DFT results

According to r²SCAN, IrMo₈ (I4/mmm) (fixed V₈Ir cell) has a mean distance to the nearest neighbour of 2.559 Å and a mean distance from the Mo site to its 8 nearest neighbours of 2.581 Å. At the r²SCAN level, WSiC₂ (P6₃mc) (fixed TiSiC₂ cell) shows a mean distance to the nearest neighbour of 1.926 Å and a mean distance from the W site to its 4 nearest neighbours of 2.034 Å. At the r²SCAN level, Sr3Ag2Zn2As4 (P-3m1) (on the lattice of Sr3Ag2Zn2P4) shows a mean distance to the nearest neighbour of 2.684 Å and a mean distance from the As site to its first shell of neighbours of 2.525 Å. At the r²SCAN level, NiGe3S2Te2 (R-3m) (on the lattice of SnGe3S2Te2) shows a mean distance to the nearest neighbour of 2.859 Å and a mean distance from the Ni site to its 6 nearest neighbours of 2.695 Å. According to GGA-PBEsol, Ag3Ni3Al (R3m) (on the lattice of Ag3Cu3Al) has a mean distance to the nearest neighbour of 2.602 Å and a mean distance from the Ni site to its 12 nearest neighbours of 2.704 Å. At the HSE06 level, ZrTlAg₃S₄ (P4̄3m) (fixed Ag₃TlTiS₄ cell) shows a mean distance to the nearest neighbour of 2.528 Å and a mean distance from the Zr site to its 4 nearest neighbours of 2.395 Å. According to HSE06, AlBN₂ (R3m) (fixed GaBN₂ cell) has a mean distance to the nearest neighbour of 1.663 Å and a mean distance from the Al site to its 4 nearest neighbours of 1.846 Å. At the GGA-PBEsol level, KHSe (P2₁/m) (fixed RbHSe cell) (remark: doubtful) shows a mean distance to the nearest neighbour of 2.025 Å. At the HSE06 level, Rh4Sb4SeS3 (R3) (+3% biaxial strain in the (0001) plane, other dimensions held) shows a mean distance to the nearest neighbour of 2.522 Å, a shortest distance from Sb to its first shell of neighbours of 2.528 Å and a longest distance from Sb to its first shell of neighbours of 2.631 Å. At the r²SCAN level, Pb₂SnSi₁₃ (P4̄2m) (fixed SnGe₂Si₁₃ cell) shows a mean distance to the nearest neighbour of 2.359 Å and a mean distance from the Pb site to its 4 nearest neighbours of 2.530 Å. At the r²SCAN level, Nb₆C₅N (P3̄1m) ((0001) in-plane biaxial strain of -1.5%, no out-of-plane cell relaxation) shows a mean distance to the nearest neighbour of 2.206 Å, a shortest distance from C to its first shell of neighbours of 2.200 Å and a longest distance from C to its first shell of neighbours of 2.222 Å. According to r²SCAN, famatinite-type GaIn₃As₄ (I4̄2m) (uniaxial [001] strain of +3%, laterally clamped) has a mean distance to the nearest neighbour of 2.562 Å, a shortest distance from Ga to its first shell of neighbours of 2.499 Å and a longest distance from Ga to its first shell of neighbours of 2.499 Å.